Simulation summary

1. amorphous In-Zn oxide (In:Zn = 1:3), O atom (bonded to 3 In; to 4 In without the defect; 2.90 Å from the defect) at an O vacancy with one H 2.1 Å away (charge -1; as H on metal; the missing O was bonded to 2 In and 2 Zn; the metals nearest to the vacant site are Zn at 1.7 Å, In at 2.0 Å, Zn at 2.3 Å, In at 2.6 Å and Zn at 2.6 Å): r2SCAN meta-GGA (remark: not checked against measurements; a learned potential made the glass; it may ionize in a larger cell; metals trap two of the electrons, and in HSE06 such forms are almost never as stable as charge +1; without the cell's charged background, about 0.2 eV higher per unit of positive charge; with the core hole its sign may differ) O 1s binding energy shift in the initial-state approximation, relative to the O mean in the pristine film -0.01 eV, O 1s binding energy shift without final-state effects, relative to the same atom in the absence of the defect -0.03 eV
2. a-InGaZnO (In:Ga:Zn = 3:1:2), O atom (bonded to 1 In and 2 Ga; 3.58 Å from the defect) at an O vacancy holding one H (charge +1; as H on metal; the missing O was bonded to 1 In and 2 Zn; nearest metals Zn at 1.9 Å, Zn at 2.0 Å, In at 2.1 Å, In at 3.3 Å and Ga at 3.4 Å): r2SCAN meta-GGA (remark: not checked against measurements; a learned potential made the glass; without the cell's charged background, about 0.2 eV higher per unit of positive charge; with the core hole its sign may differ) O 1s binding energy shift in the initial-state approximation, relative to the O mean in the pristine film 0.20 eV, O 1s binding energy shift without final-state effects, relative to the same atom in the absence of the defect 0.04 eV